Simulation summary

InFeCl6 (P-1) by PBEsol (remark: doubtful) -> hole mass (harmonic mean over directions) 1.431 m_e
NiAuSn4 (P4/mmm) by HSE06 -> volume 22.6 Å³ per atom
ZnPbBi2 (I-42d) by r2SCAN -> density 7.944 g/cm³, mean distance to the nearest neighbour 2.797 Å, lattice constant a 6.573 Å, lattice constant c 13.36 Å, mean distance from the Pb site to its 4 nearest neighbours 3.014 Å
Sr2IrRhIn4 (Amm2) by r2SCAN+rVV10 -> density of states within about 0.2 eV of the Fermi level 0.490 states/eV per atom